{"formula": "amorphous gallium zinc oxide (5:1 Ga:Zn) with one O replaced by Cl", "xc": "HISS", "remark": "a learned potential made the glass; not checked against measurements; the sites that gave a value needn't be typical", "width (standard deviation) of the distribution over sites of V_O filling energies (from half a molecule of Cl2, charge going from +2 to +1, EF = E_CBM) [eV]": 0.82}
{"formula": "substitutional fluorine impurity (F_O) in amorphous InGaZnO4 prepared by melt quenching at 270 K/ps", "xc": "r²SCAN", "remark": "a learned potential made the glass; not checked against measurements; the sites that gave a value needn't be typical", "width (standard deviation) of the distribution over sites of V_O filling energies (from half a molecule of F2, charge going from +2 to +1, EF = E_CBM) [eV]": 0.57}
{"formula": "Cl on O's site in amorphous In-Ga-Zn oxide (In:Ga:Zn = 1:4:1)", "xc": "HSE06 (relaxed in HSE06)", "remark": "a learned potential made the glass; not checked against measurements; the sites that gave a value needn't be typical", "width (standard deviation) of the distribution over sites of V_O filling energies (from half a molecule of Cl2, charge going from 0 to +1, EF = E_CBM) [eV]": 0.55, "width (standard deviation) of the distribution over sites of V_O filling energies (from half a molecule of Cl2, charge going from +2 to +1, EF = E_CBM) [eV]": 0.70}